PBEsol run on Nb1 O5 Ta1 (Pmc2₁) finished: mixing enthalpy with respect to Pbam Ta₂O₅ and Pbam Nb₂O₅ = 1.175 meV per atom
PBE run on ordered Zr₀.₅Ti₀.₅N (P4/mmm), neutral point defect v_N (next to 4 Ti and 2 Zr), 32-site supercell finished: near-Fermi-level density of states (DOS, window half-width ≈ 0.4 eV) = 0.422 states/eV per atom
PET-OMat-S (machine-learned potential) run on 2H-LiNbS₂ (P6₃/mmc) finished: enthalpy of formation = -1.32 eV/atom
PBEsol run on ordered In₀.₄Ga₀.₆Sb (Cm), neutral point defect v_Sb (site 1 of 5), 30-atom simulation cell, with respect to the elemental phases (remark: doubtful: it relaxed to a cell whose proportions differ from the given one's by over 8%) finished: E_f = 2.72 eV